Calculated properties

crystal  method  remark  hop frequency per pathway in the easiest direction at 25 °C [s⁻¹]  hop frequency per pathway in the easiest direction at 100 °C [s⁻¹]  hop frequency per pathway in the easiest direction at 250 °C [s⁻¹]  hop frequency per pathway in the easiest direction at 400 °C [s⁻¹]
single adatom of Co on Cu(100) with one quarter of its top-layer sites taken by Cr  transition-state theory on PBEsol  not checked against measurements; a lower route may have been missed; the added element's arrangement is assumed  4.1  1000  570000  1.9e+07